Crystal & System & Method & Remark & Forward activation energy [eV] \\
\hline
otherwise bare Ge(001)-(2×1) & reaction Br* + H* → HBr(g) (recombinative desorption) at the two atoms of one dimer (Ge-Br and Ge-H), surface cell area 2.56 nm² & rev-vdW-DF2//r²SCAN+rVV10 & r2SCAN+rVV10 missed its lab check on barriers; no saddle was found & 1.74 \\